Calculated properties

Zn2GeSiP4 (I-4), start: r²SCAN by G0W0 from r2SCAN → lowest direct Eg^QP (G0W0 from r2SCAN) 2.18 eV, difference between the direct and fundamental band gaps (G0W0 from r2SCAN) 0.13 eV